With r2SCAN+rVV10, we obtain for F4MgRa [Cmcm] a formation energy from the elements of -4.03 eV per atom. Calculations on CsHgTl [C2/m] with DFT (r2SCAN) yield a formation energy from the elements of -0.21 eV per atom. With DFT (r2SCAN), we obtain for V2Al [I4/mmm] a formation energy from the elements of -0.23 eV per atom. With r2SCAN+rVV10, we obtain for PdSb3Zr2 [P-4m2] a formation energy from the elements of -0.69 eV per atom. With r2SCAN+rVV10, we obtain for B2Co3Zr [P6/mmm] a formation energy from the elements of -0.49 eV per atom. With hybrid DFT (HSE06), we obtain for HgOTl [C2/m] a formation energy from the elements of -0.40 eV per atom. Calculations on Sc5Ge4 [Cmce] with DFT (r2SCAN) yield a formation energy from the elements of -0.93 eV per atom. With DFT (r2SCAN), we obtain for BaPd2Zn2 [I4/mmm] a formation energy from the elements of -0.53 eV per atom.